gaseous RhI(CO)3, name: tricarbonyliodorhodium; G0W0@ωB97X-D3(BJ)//ωB97X-D3(BJ) (remark: not checked against measurements); binding energy of occupied level 13 (counted from the highest, with levels of like energy grouped) 20.0 eV; binding energy of occupied level 14 (counted from the highest, with levels of like energy grouped) 20.4 eV; binding energy of occupied level 15 (counted from the highest, with levels of like energy grouped) 36.0 eV
HCOOH on unpassivated InP(110), coverage 0.68 × 10¹⁴ cm⁻², molecular state; r2SCAN+rVV10; shortest bond from adsorbate O to surface In 2.29 Å; largest change in O-H bond length on adsorption 0.048 Å; largest change in C-O bond length on adsorption -0.046 Å; largest change in C-H bond length on adsorption -0.002 Å
H interstitial near the Si3N4–Si(111) interface, site in a-Si3N4 at 5.4 Å from interface no. 1, bound to 1 N in the +1 state and to 1 Si in the -1 state; TASK (remark: one site in one model; shallow levels aren't counted; its depth differs with its charge); stable charge with the Fermi level at the VBM of Si 1 e; stable charge with the Fermi level at the CBM of Si -1 e
niobium trialuminide (I4/mmm), S bound to the Nb vacancy, S coordinated by 8 Al; RPBE on rescaled r2SCAN geometries (remark: not checked against measurements); binding energy of interstitial S to the vacancy (positive if they attract, without zero-point energy) 3.87 eV; binding energy of interstitial S to the vacancy (positive if they attract, with zero-point energy from r2SCAN) 3.90 eV
reactant complex of the gas-phase abstraction Ir(EtCp)(CO)2 + Cl → Ir(cyclo[C(CH2CH2)CHCHCHCH])(CO)2 + HCl, calculated as a doublet; PW6B95-D3(BJ)//ωB97X-D3(BJ) (remark: not checked against measurements); enthalpy at 298 K relative to the separated reactants -138.9 kJ/mol
SiClCH3(a) → SiCH3(a) + Cl(a) on Ti5Si3(0001)-Si/Ti; harmonic transition-state theory on optB88-vdW//rev-vdW-DF2 (remark: the same calculation in rev-vdW-DF2 missed its lab check on barriers; the program warned about an electronic state; the barrier may be too low, as DFT didn't follow the whole path; the saddle is mainly another motion than the bond's breaking); log10 of the forward rate constant in s⁻¹ (200 °C) 11.5; log10 of the forward rate constant in s⁻¹ (300 °C) 11.8; log10 of the forward rate constant in s⁻¹ (400 °C) 12.1; log10 of the backward rate constant in s⁻¹ (300 °C, per site at unit coverages) 2.7
OH-terminated α-cristobalite SiO2(101) with 4.9 single Si-OH groups per nm², band of the Hf-O stretch of OH bonded to Hf (one mode per cell) at the reacting site before the step Hf-O-H* + Ti(OMe)4 → Hf-O-Ti(OMe)3* + MeOH (earlier: HfCl4 binds at O-H and loses Cl as HCl, then H2O replaces the grafted group's Cl with OH, releasing HCl (three times)), 1.6 nm² supercell; rev-vdW-DF2 (remark: such values missed their lab check in r2SCAN+rVV10; less sure, as it couples to atoms that were held); harmonic wavenumber 685 cm-1
OH-covered monoclinic HfO2(-111) (2.3 terminal OH nm⁻², 2.3 bridging OH nm⁻²), band of the bend of OH bonded to Hf and Zr (mixed with the Zr-O stretch of OH bonded to Hf and Zr; symmetric Hf-O stretch of OH bonded to two Hf; the lower in wavenumber of 2 such; one mode per cell) at the reacting site after the step O-H* + ZrCl4 → O-ZrCl3* + HCl, 1.3 nm² supercell; rev-vdW-DF2 (remark: not checked against measurements; the product may have lower forms; less sure, as it couples to atoms that were held); infrared intensity (per cell, field normal to the surface) 9.9 km/mol
α-gallium nitride, Sc_Ga–Mn_Ga center, charge +1, spin 3/2, about Cs symmetry, nucleus: Ga with 4 N at 1.93 to 1.98 Å, 3.25 Å from the atom with the most spin, mean of 2 alike; DD-PBE0 on HSE06 geometries (remark: the sign means little, as η is near 1); quadrupole coupling eQVzz/h of ⁶⁹Ga 8.57 MHz
initially bare Mo(110), then modified (added H: 28.6 per nm²), recoil ejection of H from the surface, kick along the outward normal to the H atom, which has 1 H-Mo bond to the surface and is outermost, 0.84 nm² cell at 0 K, one trajectory after a recoil of 2.838 eV; r2SCAN molecular dynamics; gain in potential energy (at 2.45 fs) 0.91 eV; gain in potential energy (at 5.79 fs) 2.00 eV; gain in potential energy (at 10.91 fs) 2.43 eV; gain in potential energy (at 18.14 fs) 2.58 eV; gain in potential energy (at 28.68 fs) 2.61 eV; gain in potential energy (at 40.38 fs) 2.62 eV
CH3CH2OH* → CH2CH2OH* + H* on Ir(111) precovered with 2.9 PF3/nm², 1.03 nm² surface supercell; harmonic transition-state theory on rev-vdW-DF2 (remark: this method missed its lab check on clean surfaces' barriers); log10 of the forward rate constant in s⁻¹ (200 °C) 6.1; log10 of the forward rate constant in s⁻¹ (300 °C) 7.1; log10 of the forward rate constant in s⁻¹ (400 °C) 7.8; log10 of the backward rate constant in s⁻¹ (300 °C, per site at unit coverages) 6.3
Ta(CH3)2(NH2)Cl2* → Ta(CH3)(NH2)Cl2* + CH3* on TaN(10-11) (ε phase, N-term.); harmonic transition-state theory on RPBE//rev-vdW-DF2; log10 of the backward rate constant in s⁻¹ (300 °C, per site at unit coverages) 1.1
amorphous InGaZnO4 of low density (5.53 g/cm³), O atom (neighbours Ga at 1.88 Å (which has 4 O), In at 2.04 Å (4 O), In at 2.07 Å (5 O); 2.35 Å from the defect) at an O vacancy (charge +2; the missing O was bonded to 2 In and 1 Ga; nearest metals In at 2.1 Å, In at 2.5 Å, Ga at 2.6 Å, Ga at 3.2 Å and Zn at 3.6 Å); r2SCAN with a full core hole (remark: such values missed their lab check; a learned potential made the glass; includes a lasting rearrangement of the glass); shift of the onset of the O K-edge absorption (relative to the same atom without the defect) 0.22 eV; shift of the centroid of the O K-edge absorption (relative to the same atom without the defect) 0.08 eV
TS1 for Ga–O cleavage by H2SO4 in the Ga2O3 cluster model Ga(OH)2(H2O)-OGa(OH)2(H2O) in aqueous solution, 3 further explicit waters, etchant at 1 mol/L, its parts already together, a path on which the metal first binds the new group; at this point: Ga-O forms; ωB97M-V/SMD//B3LYP-D4; Ga-O Wiberg bond order (forming bond) 0.12
zinc blende Al0.67Sc0.33N with Ca on 2.08% of the cation sites and Si on 2.08% of the cation sites, stress-free, one quasi-random Al30Sc16SiCaN48 cell; r2SCAN+rVV10; volume per cation site 23.45 Å³
YAl3N4 (Cm), Pt_Y, alloy with ordered site occupancies; DD-RSH-CAM (remark: spin-orbit coupling matters here, and is left out; less sure for a partly filled d or f shell); transition level above valence band (-1/-2) 3.36 eV; transition level below conduction band (-1/-2) 0.90 eV